crystal, symmetry, theory, calculated widest gap near the Fermi level [eV], calculated gap between filled and empty levels [eV]
trigonal GeC (germanium carbide), P3m1, GFN1-xTB (tight binding), 3.012, 3.012